Calculated properties

gas-phase abstraction Rh(EtCp)(chd) + OH → Rh(cyclo[C(CHCH3)CHCHCHCH])(chd) + H2O, chd: 1,3-cyclohexadiene; r2SCAN-D4//ωB97X-D3(BJ) (remark: the same calculation in ωB97M-V missed its lab check on transition metals' reaction enthalpies); ΔH of reaction at 298 K -132.6 kJ/mol
homogeneous gas reaction in which SiCl(CH$_{3}$)$_{3}$ and GeH$_{4}$ swap ligands to yield SiHCl(CH$_{3}$)$_{2}$ and GeH$_{3}$CH$_{3}$; ωB97M-V//ωB97X-D3(BJ) (remark: not checked against measurements); ΔH of reaction at 298 K 26.3 kJ/mol; reaction free energy ΔG at 100 °C and 1 bar 17.0 kJ/mol; reaction free energy ΔG at 200 °C and 1 bar 14.5 kJ/mol; reaction free energy ΔG at 300 °C and 1 bar 12.1 kJ/mol; reaction free energy ΔG at 400 °C and 1 bar 9.7 kJ/mol
gas-phase ligand exchange ScCl3 + Si(CH3)3(N(CH3)2) → Sc(N(CH3)2)Cl2 + SiCl(CH3)3; r2SCAN-D4//ωB97X-D3(BJ) (remark: not checked against measurements); ΔH of reaction at 298 K 19.3 kJ/mol
gas-phase abstraction W((CH3)3CN)2(N(CH3)2)2 + OH → W((CH3)3CN)2(CH3NCH2)(N(CH3)2) + H2O; PBE0-D3(BJ)//ωB97X-D3(BJ) (remark: the same calculation in ωB97M-V missed its lab check on transition metals' reaction enthalpies); ΔH of reaction at 298 K -117.4 kJ/mol